Simulation summary

## trigonal MoSi2C3 (P3m1, No. 156), neutral Si vacancy (VSi) (site 4 of 4), 48 atoms per supercell, pure elements as reference
PET-OMat-S (machine-learned potential) results
E_form: 5.23 eV

## tetragonal Al2Ga3As3Sb2 (100) surface (I-4m2, No. 119), 8.4 Å slab
LDA results
EA: 4.17 eV

## orthorhombic InGaSc3N5 (Fmm2, No. 42)
PBEsol results
volume per atom: 11.2 Å³ per atom

## FeCo2NiB2 (Cm), neutral Co-on-Ni antisite, 36-atom cell
r2SCAN results
average DOS within approximately ±0.4 eV of the Fermi level: 0.659 states/eV per atom
electron spin polarization in an energy window around E_F: -61.48 %
total spin moment m_s of the cell: 33.14 Bohr magnetons
largest atomic spin magnetic moment: 2.523 Bohr magnetons

## rutile (titanium dioxide), (110) face, 16.2 Å slab
PBEsol results
EA: 5.65 eV
measured: TiO2 (rutile, P42/mnm): electron affinity 4 eV

## trigonal SnSi5C6 (P3m1, No. 156), P replacing C (PC) (site 1 of 6), site fraction 1/18
PBE results
energy of substitution: 1.73 eV

## tetragonal SnZnAu2Te4 (I-42m, No. 121)
PBEsol results
unit-cell parameter a: 6.281 Å
cell length c: 12.53 Å

## tetragonal TiCu4S4 (001) surface (I-42m, No. 121), 15.7 Å slab
WC results
remark: doubtful: it includes the strain energy of another functional's geometry
surface energy σ: 0.33 J m-2

## monoclinic Al6As4PSb (Cm, No. 8), Sn replacing Al (SnAl) (site 5 of 6), site fraction 1/12
PW91 results
calculated largest eigenvalue gap in the neighborhood of the Fermi level: 0.427 eV
calculated HOMO-LUMO gap: 0.000 eV

## 1T-tin diselenide, 2D sheet, layer number N = 1
LDA results
EA: 5.53 eV
measured: SnSe2 (P-3m1): electron affinity 5.18 eV (n-type)

## ε-InAu3
LDA results
ΔH_f: -0.17 eV per atom

## brucite MgH2O2 (P-3m1)
r²SCAN+D3(BJ) results
unit-cell parameter a: 3.118 Å
cell length c: 4.575 Å
density: 2.515 g/cm³
nearest-neighbor distance averaged over all atoms: 1.186 Å
average spacing between adjacent layers: 4.575 Å
measured: a = 3.148, c = 4.768 Å (brucite type, 299 K), density 2.368 g/cm³ (brucite, at STP)